| compound | space group | case | theory | remark | specific surface energy [J/m2] |
|---|---|---|---|---|---|
| monoclinic Si2CGe | Cm, no. 8 | (010)-oriented surface, 8.5 Å film | DFT (LDA) | doubtful: it includes the strain energy of another functional's geometry | 1.21 |